Simulation summary

PBE run on GeSi2N4 (I-42d), vanadium on the Ge site, 1 of 4 replaced finished: calculated largest spacing between adjacent energy levels near the Fermi level = 1.337 eV, calculated E_LUMO − E_HOMO = 0.142 eV
r²SCAN+SOC run on Rh5Ir (C2/m) finished: DOS within ~0.2 eV of EF = 1.252 states/eV per atom
PBE+D3(BJ) run on MoNbS2Se2 (Pm), nanosheet, 1L finished: DOS within ~0.2 eV of EF = 0.458 states/eV per atom
RPBE run on SnTiS4 (Imma), (110)-oriented surface, 5.0 Å thin film finished: VBM depth below vacuum = 5.91 eV
PBE run on Fe2BaS3 (Cmcm), (110)-oriented surface, 13.6 Å thin film (remark: doubtful) finished: E_surf = 0.32 J/m2
MACE-MPA-0 (machine-learned potential) run on BSbO4 (I-4) finished: formation enthalpy = -1.81 eV/atom
LDA run on In4Ga2P3Sb3 (Pmm2), Cd substituting for In (site 2 of 4), 25% Cd finished: calculated E_LUMO − E_HOMO = 0.000 eV
HSE03 run on AuAgO (Cmme), neutral Au(Ag), calculated in a cell of 24 atoms finished: calculated largest spacing between adjacent energy levels near the Fermi level = 1.373 eV, calculated E_LUMO − E_HOMO = 1.373 eV
PBE+D3(BJ) run on Janus SnSSe (P3m1), sheet, 1 layer (remark: doubtful) finished: VBM depth below vacuum = 5.97 eV
PBEsol run on Co9EuSi2 (I4_1/amd), Pt(Co) (12-fold site), 1 of 18 replaced (remark: doubtful) finished: DOS within ~0.4 eV of EF = 1.588 states/eV per atom, spin polarization near EF = 0.29 %
PBEsol run on W2Nb (I4/mmm), (001)-oriented surface, 9.7 Å thin film finished: DOS within ~0.2 eV of EF = 1.607 states/eV per atom
PBEsol run on PbBeP2 (R3m) finished: DOS within ~0.4 eV of EF = 0.106 states/eV per atom
PBE run on hexagonal NbSi2, (0001)-oriented surface, 4.4 Å thin film finished: DOS within ~0.2 eV of EF = 0.553 states/eV per atom
WC run on Sc3Y2N5 (Immm), C(N) (site 1 of 3), doped with 10% carbon finished: calculated E_LUMO − E_HOMO = 0.000 eV
PET-OMat-S+D3(BJ) (machine-learned potential) run on Pt3SnS8 (P-3m1) finished: G_VRH = 39.54 GPa, VRH Young's modulus = 96.76 GPa, second-order elastic constant C11 = 186.5 GPa, second-order elastic constant C12 = 53.51 GPa, second-order elastic constant C13 = 30.20 GPa, second-order elastic constant C33 = 47.43 GPa
PET-MAD-S 1.6 (machine-learned potential) run on Sn2SiGe3 (P3m1), As(Ge) (next to 1 Si and 3 Sn), 1 of 12 replaced finished: ΔE_sub = -0.05 eV